Computed values

[PET-MAD-S 1.6 (machine-learned potential)] RbTlIn₂I₄ (P2/m, monoclinic): G_H = 5.25 GPa, Young's modulus (Voigt–Reuss–Hill average) = 13.97 GPa, ν (Hill average) = 0.332, polycrystalline longitudinal sound velocity = 2.084 km/s, shear sound speed (polycrystalline) = 1.045 km/s, Θ_D (elastic) = 98.57 K
[rigid-ion Morse (force field)] ordered Ba₁.₅Sr₀.₅SnO₄ (Cm, monoclinic) (remark: doubtful): G_H = 49.84 GPa, Young's modulus (Voigt–Reuss–Hill average) = 128.5 GPa, highest Γ-point phonon frequency of the simulation cell = 818.0 cm-1, mixing energy relative to Sr₂SnO₄ and Ba₂SnO₄ in the Cmce structure = 5.793 meV atom⁻¹, ν (Hill average) = 0.289, polycrystalline longitudinal sound velocity = 5.129 km/s
[PET-OMat-S (machine-learned potential)] Co₄Pd₄PtNi₄ (I4/m, tetragonal): G_H = 72.32 GPa, Young's modulus (Voigt–Reuss–Hill average) = 190.2 GPa, elastic stiffness c11 = 241.8 GPa, elastic stiffness c12 = 129.2 GPa, elastic stiffness c13 = 144.3 GPa, elastic stiffness c33 = 225.6 GPa
[HSE03] CsRbCu2F6 (I422): G_H = 18.82 GPa, Young's modulus (Voigt–Reuss–Hill average) = 46.82 GPa, mixing energy relative to CsCuF₃ and RbCuF₃ in the I4/mcm structure = 6.187 meV atom⁻¹, ν (Hill average) = 0.244, polycrystalline longitudinal sound velocity = 3.451 km/s, shear sound speed (polycrystalline) = 2.009 km/s
[r2SCAN+D3(BJ)] NaAgTeI₆ (R3, rhombohedral): G_H = 7.18 GPa, Young's modulus (Voigt–Reuss–Hill average) = 18.41 GPa, mixing energy relative to Ag₂TeI₆ and Na₂TeI₆ in the R3̄ structure = 2.579 meV atom⁻¹, ν (Hill average) = 0.282
[PET-OMat-S (machine-learned potential)] SrCa₈Pd₆ (R3̄, rhombohedral): G_H = 15.22 GPa, Young's modulus (Voigt–Reuss–Hill average) = 40.34 GPa, elastic stiffness c11 = 55.80 GPa, elastic stiffness c12 = 28.78 GPa, elastic stiffness c13 = 29.47 GPa, elastic stiffness c33 = 58.51 GPa
[MACE-MPA-0 (machine-learned potential)] Sc₃InGa₄O₁₂ (C2/m, monoclinic): G_H = 76.31 GPa, Young's modulus (Voigt–Reuss–Hill average) = 198.7 GPa, highest Γ-point phonon frequency of the simulation cell = 637.8 cm-1, mixing energy relative to InGaO₃ and ScGaO₃ in the P63/mmc structure = 7.236 meV atom⁻¹, ν (Hill average) = 0.302, polycrystalline longitudinal sound velocity = 7.195 km/s
[DFT-PBEsol] LaYSi2O7 (C2): G_H = 45.57 GPa, Young's modulus (Voigt–Reuss–Hill average) = 122.2 GPa, highest Γ-point phonon frequency of the simulation cell = 993.7 cm-1, ν (Hill average) = 0.341, polycrystalline longitudinal sound velocity = 6.557 km/s, shear sound speed (polycrystalline) = 3.225 km/s
[SevenNet-l3i5 (machine-learned potential)] PdGaAl (I4mm, tetragonal): G_H = 12.80 GPa, Young's modulus (Voigt–Reuss–Hill average) = 37.18 GPa, elastic stiffness c11 = 130.0 GPa, elastic stiffness c12 = 126.8 GPa, elastic stiffness c13 = 123.9 GPa, elastic stiffness c33 = 164.8 GPa
[DFT-PBEsol] ordered Hg₀.₂₅Zn₀.₇₅S₀.₂₅Te₀.₇₅ (P3m1, trigonal): G_H = 19.47 GPa, Young's modulus (Voigt–Reuss–Hill average) = 51.75 GPa, elastic stiffness c11 = 73.41 GPa, elastic stiffness c12 = 38.31 GPa, elastic stiffness c13 = 32.94 GPa, elastic stiffness c33 = 101.0 GPa
[PET-OMAD-S (machine-learned potential)] Sc₃Ir₂In₃ (P6̄2m, hexagonal): G_H = 52.92 GPa, Young's modulus (Voigt–Reuss–Hill average) = 136.4 GPa, elastic stiffness c11 = 183.8 GPa, elastic stiffness c12 = 83.30 GPa, elastic stiffness c13 = 74.94 GPa, elastic stiffness c33 = 143.8 GPa
[PET-OMat-S (machine-learned potential)] Ba₈CuGa₂ (C2/m, monoclinic): G_H = 6.98 GPa, Young's modulus (Voigt–Reuss–Hill average) = 17.78 GPa, ν (Hill average) = 0.273
[PET-OMat-S (machine-learned potential)] Ba4Pd8As4BiSb3 (Amm2): G_H = 31.86 GPa, Young's modulus (Voigt–Reuss–Hill average) = 82.57 GPa, highest Γ-point phonon frequency of the simulation cell = 193.9 cm-1, mixing energy relative to BaPd₂AsSb and BaPd₂AsBi in the I4/mmm structure = 0.886 meV atom⁻¹, ν (Hill average) = 0.296, polycrystalline longitudinal sound velocity = 3.720 km/s
[MACE-MPA-0 (machine-learned potential)] ordered BaGeAs₀.₅P₁.₅ (C2, monoclinic): G_H = 16.40 GPa, Young's modulus (Voigt–Reuss–Hill average) = 44.12 GPa, highest Γ-point phonon frequency of the simulation cell = 341.9 cm-1, mixing energy relative to BaGeP₂ and BaGeAs₂ in the I4̄2d structure = 7.427 meV atom⁻¹, ν (Hill average) = 0.345, polycrystalline longitudinal sound velocity = 3.933 km/s
[MACE-MPA-0 (machine-learned potential)] Y₂AlCo₂Ir (C2/m, monoclinic): G_H = 42.43 GPa, Young's modulus (Voigt–Reuss–Hill average) = 113.8 GPa, highest Γ-point phonon frequency of the simulation cell = 311.5 cm-1, mixing energy relative to Y₂AlCo₃ and Y₂AlIr₃ in the R3̄m structure = -39.37 meV atom⁻¹, ν (Hill average) = 0.341, polycrystalline longitudinal sound velocity = 4.565 km/s
[MACE-MPA-0 (machine-learned potential)] BaFeTeO₆ (P312, trigonal): G_H = 33.94 GPa, Young's modulus (Voigt–Reuss–Hill average) = 86.72 GPa, elastic stiffness c11 = 134.9 GPa, elastic stiffness c12 = 50.47 GPa, elastic stiffness c13 = 28.71 GPa, elastic stiffness c33 = 107.7 GPa
[PET-OMAD-S (machine-learned potential)] BaGeTe₃ (P1̄, triclinic): G_H = 6.23 GPa, Young's modulus (Voigt–Reuss–Hill average) = 16.66 GPa, highest Γ-point phonon frequency of the simulation cell = 227.9 cm-1, ν (Hill average) = 0.338, polycrystalline longitudinal sound velocity = 2.150 km/s, shear sound speed (polycrystalline) = 1.063 km/s
[DFT-PBEsol] PtAgGa₂ (Pmc2₁, orthorhombic): G_H = 40.28 GPa, Young's modulus (Voigt–Reuss–Hill average) = 108.2 GPa, highest Γ-point phonon frequency of the simulation cell = 222.6 cm-1, ν (Hill average) = 0.344, polycrystalline longitudinal sound velocity = 3.885 km/s, shear sound speed (polycrystalline) = 1.897 km/s
[DFT (LDA)] As₅P (Aem2, orthorhombic): G_H = 20.71 GPa, Young's modulus (Voigt–Reuss–Hill average) = 53.66 GPa, ν (Hill average) = 0.296
[DFT-PBEsol] CaMg8Rh4 (I4/mmm): G_H = 34.68 GPa, Young's modulus (Voigt–Reuss–Hill average) = 90.57 GPa, elastic stiffness c11 = 150.0 GPa, elastic stiffness c12 = 36.55 GPa, elastic stiffness c13 = 42.57 GPa, elastic stiffness c33 = 156.7 GPa
[GFN1-xTB (tight binding)] InGa₃Al₈As₁₂ (Cm, monoclinic): G_H = 26.33 GPa, Young's modulus (Voigt–Reuss–Hill average) = 69.61 GPa, highest Γ-point phonon frequency of the simulation cell = 355.7 cm-1, mixing energy relative to InAl₂As₃ and GaAl₂As₃ in the Imm2 structure = -14.70 meV atom⁻¹, ν (Hill average) = 0.322, empirically predicted hardness H_V = 3.976 GPa
[PET-MAD-S 1.6 (machine-learned potential)] Pd5Ag3 (Cmmm): G_H = 45.01 GPa, Young's modulus (Voigt–Reuss–Hill average) = 122.0 GPa, ν (Hill average) = 0.355, polycrystalline longitudinal sound velocity = 4.214 km/s, shear sound speed (polycrystalline) = 1.998 km/s, Θ_D (elastic) = 267.0 K
[DFT-PBEsol] Sn2SeSO10 (C2): G_H = 28.17 GPa, Young's modulus (Voigt–Reuss–Hill average) = 72.63 GPa, highest Γ-point phonon frequency of the simulation cell = 1057 cm-1, mixing energy relative to SnSO₅ and SnSeO₅ in the C2/c structure = 4.921 meV atom⁻¹, ν (Hill average) = 0.289, polycrystalline longitudinal sound velocity = 4.668 km/s
[Stillinger-Weber (force field)] CdHg₅Se₆ (P31m, trigonal): G_H = 20.61 GPa, Young's modulus (Voigt–Reuss–Hill average) = 54.60 GPa, mixing energy relative to CdSe and HgSe in the P63mc structure = 0.032 meV atom⁻¹, ν (Hill average) = 0.325, polycrystalline longitudinal sound velocity = 3.184 km/s, shear sound speed (polycrystalline) = 1.622 km/s
[PET-MAD-S 1.6 (machine-learned potential)] Sc4CS3 (Cmmm): G_H = 76.61 GPa, Young's modulus (Voigt–Reuss–Hill average) = 183.2 GPa, highest Γ-point phonon frequency of the simulation cell = 464.8 cm-1, ν (Hill average) = 0.196, polycrystalline longitudinal sound velocity = 7.489 km/s, shear sound speed (polycrystalline) = 4.606 km/s
[SevenNet-l3i5 (machine-learned potential)] SrAgF₄ (I4/mcm, tetragonal): G_H = 21.52 GPa, Young's modulus (Voigt–Reuss–Hill average) = 57.10 GPa, elastic stiffness c11 = 80.06 GPa, elastic stiffness c12 = 40.92 GPa, elastic stiffness c13 = 41.19 GPa, elastic stiffness c33 = 87.76 GPa
[rigid-ion Morse (force field)] ordered Sr₂Si₀.₂₅Ge₀.₇₅O₄ (P1, triclinic): G_H = 32.13 GPa, Young's modulus (Voigt–Reuss–Hill average) = 83.48 GPa, highest Γ-point phonon frequency of the simulation cell = 881.9 cm-1, mixing energy relative to Sr₂SiO₄ and Sr₂GeO₄ in the P21/c structure = 2.148 meV atom⁻¹, ν (Hill average) = 0.299, polycrystalline longitudinal sound velocity = 4.909 km/s
[PET-OMat-S (machine-learned potential)] ZrRuCoAl (Imm2, orthorhombic): G_H = 86.98 GPa, Young's modulus (Voigt–Reuss–Hill average) = 224.4 GPa, ν (Hill average) = 0.290, polycrystalline longitudinal sound velocity = 6.125 km/s, shear sound speed (polycrystalline) = 3.332 km/s, Θ_D (elastic) = 451.3 K
[MACE-MPA-0 (machine-learned potential)] Nb3V2N5 (Cm): G_H = 131.8 GPa, Young's modulus (Voigt–Reuss–Hill average) = 348.9 GPa, ν (Hill average) = 0.324, polycrystalline longitudinal sound velocity = 8.303 km/s, shear sound speed (polycrystalline) = 4.236 km/s, Θ_D (elastic) = 651.8 K
[SevenNet-0 (machine-learned potential)] Ca₃Cu₂O₅ (Immm, orthorhombic): G_H = 57.32 GPa, Young's modulus (Voigt–Reuss–Hill average) = 146.0 GPa, ν (Hill average) = 0.274, polycrystalline longitudinal sound velocity = 6.496 km/s, shear sound speed (polycrystalline) = 3.625 km/s, Θ_D (elastic) = 518.3 K
[PET-OMat-S (machine-learned potential)] Li3PTe2Se2 (Pc): G_H = 8.76 GPa, Young's modulus (Voigt–Reuss–Hill average) = 23.19 GPa, highest Γ-point phonon frequency of the simulation cell = 405.5 cm-1, mixing energy relative to Li₃PSe₄ and Li₃PTe₄ in the Pmn21 structure = 2.924 meV atom⁻¹, ν (Hill average) = 0.324, polycrystalline longitudinal sound velocity = 3.059 km/s
[DFT-r2SCAN] RbCdSbBr3Cl3 (P1): G_H = 4.71 GPa, Young's modulus (Voigt–Reuss–Hill average) = 12.61 GPa, mixing energy relative to RbCdSbCl₆ and RbCdSbBr₆ in the P312 structure = -1.022 meV atom⁻¹, ν (Hill average) = 0.338, polycrystalline longitudinal sound velocity = 2.344 km/s, shear sound speed (polycrystalline) = 1.161 km/s